{"formula": "CuAlTeS(011) surface", "sg": "I2_12_12_1", "case": "against: CdTe", "xc": "band alignment (HSE06, as a correction to r2SCAN+rVV10)", "remark": "from the mean of two faces 0.6 eV apart", "ΔE_c relative to CdTe (HSE06, most stable surface) [eV]": 0.15, "hybrid-functional (HSE06) hole barrier ΔE_v from CdTe for the most stable surface [eV]": 0.05, "HSE06 min(CBO, VBO) vs. CdTe [eV]": 0.05}
{"formula": "Ca4ZnO5(10-110) surface", "sg": "R-3m", "case": "against: CdTe", "xc": "band alignment (HSE06, as a correction to r2SCAN+rVV10)", "ΔE_c relative to CdTe (HSE06, most stable surface) [eV]": 3.94, "hybrid-functional (HSE06) hole barrier ΔE_v from CdTe for the most stable surface [eV]": -0.53, "HSE06 min(CBO, VBO) vs. CdTe [eV]": -0.53}